Calculated properties

Sr2SeH2 (space group I4/mmm) by r2SCAN+D3(BJ) (remark: without LO-TO splitting) -> highest Γ-point phonon frequency 974 cm^-1